HSE06+D3 run on ordered CuAlSe0.5S1.5 [Pm] finished: E_f = -0.90 eV per atom
PBE run on PtHg4 [Im-3m] finished: magnetization M = 0.00 μB per atom
r²SCAN run on lanthanum monosulfide (10-12) surface [P6_3/mmc] finished: specific surface energy = 0.87 J/m2
r²SCAN run on Al12Pt [Cmmm] finished: magnetization M = 0.00 μB per atom
r2SCAN+rVV10 run on SnSiS3 [Pna2_1] finished: theoretical density = 3.27 g/cm3, atomization energy per atom = 4.12 eV per atom
r2SCAN+rVV10 run on TaAu2NaS4 [I-42m] finished: mean atomic volume = 21.5 Å³ per atom
r²SCAN run on SrHI [P4/nmm] finished: theoretical density = 4.36 g/cm3, energy relative to competing phases = -41 meV per atom, atomization energy per atom = 3.16 eV per atom; vs experiment: density = 4.43 g/cm³ (PbClF type, 298 K)
HSE06 run on PbLi2Cl6 [C2/m] finished: computed bandgap = 2.87 eV
r2SCAN run on GaAs with 35% AlAs, doped with 10^18.4 cm⁻³ Zn, grown at 675 °C with anion share 0.6 and 10^−1 bar of hydrogen, annealed at 400 °C (remark: in holes, at the solubility limit) finished: log₁₀(doping limit/cm⁻³) = 20.22
r²SCAN run on Li4ZnBeO4 [I222] finished: theoretical density = 3.12 g/cm3, atomization energy per atom = 4.33 eV per atom
r2SCAN+rVV10 run on LuSbO4 [I-4m2] finished: mean atomic volume = 14.2 Å³ per atom
PBE run on Sn2Ir2Ba [P4/nmm] finished: magnetization M = 0.00 μB per atom